Computed values

## Cs3Cu2F7 in I4/mmm
r²SCAN results
calculated band gap: 0.00 eV

## Pd6Au5As in Immm
r²SCAN results
states at Fermi level with spin-orbit coupling: 0.29 per eV per atom